Calculated properties

According to PBEsol on HSE06 geometries, a Cu_i-Mg_Si pair in alpha-quartz silica (charge +2, spin 3/2, about C1 symmetry, nucleus: O with 1 Si at 1.63 Å, 1 Cu at 1.85 Å and 1 Mg at 1.92 Å, 3.13 Å from the atom with the most spin) has an isotropic ¹⁷O hyperfine constant A_iso of -7.72 MHz, an A_dip(¹⁷O) (A∥ = A_iso + 2A_dip) of -5.90 MHz, a ¹⁷O nuclear quadrupole coupling e²Qq/h of 3.72 MHz and a spin density integrated over the atom's Voronoi cell of 0.169 electrons.
At the PBEsol on HSE06 geometries level, a Hf_Al-Hf_Al pair in sapphire (alumina) (charge +1, spin 1/2, about D3 symmetry, nucleus: O with 2 Al at 1.87 Å and 2 Hf at 2.15 Å, 2.15 Å from the atom with the most spin, mean of 3 alike) shows an isotropic ¹⁷O hyperfine constant A_iso of -8.72 MHz, an A_dip(¹⁷O) (A∥ = A_iso + 2A_dip) of -5.15 MHz, a ¹⁷O nuclear quadrupole coupling e²Qq/h of -2.66 MHz and a spin density integrated over the atom's Voronoi cell of 0.055 electrons.
At the PBEsol ΔSCF on HSE06 geometries level, an O atom (bonded to 2 Si at 1.63 to 1.64 Å with an angle of 143°; 4.3 Å from the defect's centre; 0.6 Å into the amorphous SiO2 from the Si0.75Ge0.25/SiO2 interface at the channel's upper face) at a Si vacancy with added H (charge 0; spin moment 1 μB; 2.7 Å into the Si0.75Ge0.25 from the Si0.75Ge0.25/SiO2 interface at the channel's upper face) in a stack of HfO2/SiO2/Si0.75Ge0.25(001) (channel strained to Si) (remark: atoms' shifts narrowly missed their lab check; one small model of the interface; the alloy is an ordered stand-in; the mean of any spin-split line) shows a ΔBE of O 1s (reference: mean line inside the a-SiO2 on top of the channel, defect absent) of -0.68 eV.
At the r²SCAN level, Ar trapped at a vacancy of Al in Ni2Al3 (P-3m1) (the lowest of the inequivalent Al sites, Ar next to 5 Al and 2 Ni, host Ni displaced off the lattice sites) shows a QTAIM atomic charge q(Ar) of -0.21 e and a QTAIM atomic basin volume of Ar of 19.1 Å^3.